crystal  case  functional  result
α-cristobalite SiO2(101) surface with 4.9 single silanol groups/nm²  reaction O-SiHCl2* + H2 → O-SiH2Cl* + HCl (co-reactant's ligand exchange; following O-H* + SiHCl3 → O-SiHCl2* + HCl; the grafted Si is bonded to one O of the surface), 1.63 nm² cell  r²SCAN+rVV10  d_Si–H (newly formed bond, final state) 1.47 Å
mono-Cl-terminated Si(100)-(2×1) (one Cl bonded to each dimer atom)  etch step (*Si)2(*SiCl)SiCl + H(g) → (*Si)(*SiCl)SiHCl + *Si• (H• breaking the Si-Si back bond), 1.18 nm² cell  r²SCAN+rVV10  bond distance of the new Si–H bond in the final state 1.49 Å